With r²SCAN+rVV10, we obtain for Bi₁₀Se₃ in #166 a sunlight absorbed by an opaque piece of 40 %, a daylight through a 10 nm film of 10 %, a width of hyperbolic range of 0.00 eV and a mean interband ε2 from 800 to 2500 nm of 31. Calculations on BiNiY in #186 with DFT (r2SCAN) yield a sunlight absorbed by an opaque piece of 52 %, a daylight through a 10 nm film of 22 %, a width of hyperbolic range of 0.00 eV and a mean interband ε2 from 800 to 2500 nm of 13. With DFT (r2SCAN), we obtain for AgCu2SbSe4 in I-42m a sunlight absorbed by an opaque piece of 66 %, a daylight through a 10 nm film of 50 %, a width of hyperbolic range of 0.00 eV and a mean interband ε2 from 800 to 2500 nm of 13. With DFT (r2SCAN), we obtain for CuSbS in #62 a sunlight absorbed by an opaque piece of 61 %, a daylight through a 10 nm film of 32 %, a width of hyperbolic range of 0.00 eV and a mean interband ε2 from 800 to 2500 nm of 6.5. With r²SCAN+rVV10, we obtain for PdNF in #2 a sunlight absorbed by an opaque piece of 76 %, a daylight through a 10 nm film of 77 %, a width of hyperbolic range of 0.81 eV and a mean interband ε2 from 800 to 2500 nm of 3.9. Calculations on BiAgSe₃ in #63 with r²SCAN+rVV10 yield a sunlight absorbed by an opaque piece of 54 %, a daylight through a 10 nm film of 31 %, a width of hyperbolic range of 0.00 eV and a mean interband ε2 from 800 to 2500 nm of 19. Calculations on CoLaC₂ in #76 with DFT (r2SCAN) yield a sunlight absorbed by an opaque piece of 54 %, a daylight through a 10 nm film of 27 %, a width of hyperbolic range of 0.00 eV and a mean interband ε2 from 800 to 2500 nm of 15. With DFT (r2SCAN), we obtain for ScCu₆O₈ in #225 a sunlight absorbed by an opaque piece of 74 %, a daylight through a 10 nm film of 67 % and a mean interband ε2 from 800 to 2500 nm of 8.1. With DFT (r2SCAN), we obtain for MoGeAs in #12 a sunlight absorbed by an opaque piece of 52 %, a daylight through a 10 nm film of 22 %, a width of hyperbolic range of 0.00 eV and a mean interband ε2 from 800 to 2500 nm of 18. Calculations on Al₃W in #12 with DFT (r2SCAN) yield a sunlight absorbed by an opaque piece of 50 %, a daylight through a 10 nm film of 18 %, a width of hyperbolic range of 0.00 eV and a mean interband ε2 from 800 to 2500 nm of 14. Calculations on NaEuCoH6 in F-43m with DFT (r2SCAN) yield a sunlight absorbed by an opaque piece of 87 %, a daylight through a 10 nm film of 93 % and a mean interband ε2 from 800 to 2500 nm of 3.1. With DFT (r2SCAN), we obtain for GaCoNb in #189 a sunlight absorbed by an opaque piece of 42 %, a daylight through a 10 nm film of 13 %, a width of hyperbolic range of 0.00 eV and a mean interband ε2 from 800 to 2500 nm of 26. Calculations on SnMgCu₂Se₄ in #111 with DFT (r2SCAN) yield a sunlight absorbed by an opaque piece of 74 %, a daylight through a 10 nm film of 67 %, a width of hyperbolic range of 0.00 eV and a mean interband ε2 from 800 to 2500 nm of 5.3. With r²SCAN+rVV10, we obtain for Zn₂Ba₃Sb₄ in #12 a sunlight absorbed by an opaque piece of 63 %, a daylight through a 10 nm film of 29 %, a width of hyperbolic range of 0.13 eV and a mean interband ε2 from 800 to 2500 nm of 2.2. With r²SCAN+rVV10, we obtain for FeCaP in #129 a sunlight absorbed by an opaque piece of 59 %, a daylight through a 10 nm film of 31 %, a width of hyperbolic range of 0.00 eV and a mean interband ε2 from 800 to 2500 nm of 10. Calculations on Rb₂FrAs in #63 with r²SCAN+rVV10 yield a sunlight absorbed by an opaque piece of 74 %, a daylight through a 10 nm film of 59 %, a width of hyperbolic range of 0.00 eV and a mean interband ε2 from 800 to 2500 nm of 4.9. Calculations on Cr₂MnBiO₈ in #65 with r²SCAN+U yield a sunlight absorbed by an opaque piece of 77 %, a daylight through a 10 nm film of 67 %, a width of hyperbolic range of 0.08 eV and a mean interband ε2 from 800 to 2500 nm of 3.4. Calculations on GaSc₄CSb in #63 with DFT (r2SCAN) yield a sunlight absorbed by an opaque piece of 52 %, a daylight through a 10 nm film of 34 %, a width of hyperbolic range of 0.00 eV and a mean interband ε2 from 800 to 2500 nm of 23. With DFT (r2SCAN), we obtain for EuAgP in P63/mmc a sunlight absorbed by an opaque piece of 64 %, a daylight through a 10 nm film of 34 %, a width of hyperbolic range of 0.00 eV and a mean interband ε2 from 800 to 2500 nm of 7.8. Calculations on As₂Se₃ in #163 with r²SCAN+rVV10 yield a sunlight absorbed by an opaque piece of 44 %, a daylight through a 10 nm film of 11 %, a width of hyperbolic range of 0.00 eV and a mean interband ε2 from 800 to 2500 nm of 17. With r²SCAN+rVV10, we obtain for Al₂Ba₃Sb₄ in #12 a sunlight absorbed by an opaque piece of 63 %, a daylight through a 10 nm film of 36 %, a width of hyperbolic range of 0.00 eV and a mean interband ε2 from 800 to 2500 nm of 2.9. With r²SCAN+U+rVV10, we obtain for MnTeF₂ in #166 a sunlight absorbed by an opaque piece of 42 %, a daylight through a 10 nm film of 63 %, a width of hyperbolic range of 2.13 eV and a mean interband ε2 from 800 to 2500 nm of 0.00. With r²SCAN+rVV10, we obtain for Tl2Ag2Se3S in C2 a sunlight absorbed by an opaque piece of 68 %, a daylight through a 10 nm film of 49 %, a width of hyperbolic range of 0.00 eV and a mean interband ε2 from 800 to 2500 nm of 6.4. Calculations on PdMgTe in #62 with DFT (r2SCAN) yield a sunlight absorbed by an opaque piece of 62 %, a daylight through a 10 nm film of 41 %, a width of hyperbolic range of 0.00 eV and a mean interband ε2 from 800 to 2500 nm of 7.6.